Crystal  Symmetry  Case  Theory  Remark  Result
α-Ga2O3  R-3c  interstitial As  DD-RSH-CAM  -  shortest As–O bond length, q = +3 1.75 angstrom; shortest As–O bond length, q = +1 1.89 angstrom; shortest As–O bond length, q = -1 1.73 angstrom
O2 Zr1  #137  interstitial As atom (Asᵢ)  DFT-r2SCAN  this charge state isn't settled  shortest As–O bond length, q = +5 1.80 angstrom; shortest As–O bond length, q = +3 1.77 angstrom; shortest As–O bond length, q = +1 1.95 angstrom; shortest As–O bond length, q = -2 2.33 angstrom; shortest As–Zr bond length, q = -3 2.57 angstrom